| Crystal | System | Method | Remark | ⁶⁹Ga isotropic hyperfine coupling [MHz] | Axial hyperfine coupling constant b of ⁶⁹Ga (with A∥ = a + 2b) [MHz] |
|---|---|---|---|---|---|
| GaN (gallium mononitride) | Li-F pair (Li_Ga–F_i), charge -2, spin 1/2, about Cs symmetry, nucleus: Ga with 4 N at 1.88 to 1.97 Å, 1.88 Å from the atom with the most spin | r²SCAN on HSE06 geometries | the isotropic part lacks core polarization; in a test radical the isotropic part was over 25% off the all-electron value | -102 | 2.01 |
| monoclinic gallia | K-for-Ga substitution (KGa), charge -1, spin 1/2, on the Ga site with 6 O at a mean 2.00 Å, about C1 symmetry, nucleus: Ga with 4 O at 1.81 to 1.91 Å, 1.91 Å from the atom with the most spin | PBEsol on HSE06 geometries | this charge is never the stable one; the isotropic part lacks core polarization | -62.2 | 1.48 |
| GaAs (gallium monoarsenide) | N-O pair (NAs–OAs), charge 0, spin 1/2, about Cs symmetry, nucleus: Ga with 4 As at 2.45 to 2.46 Å, 4.06 Å from the atom with the most spin, mean of 2 alike | HSE | this charge is never the stable one; the isotropic part lacks core polarization | 83.4 | 5.22 |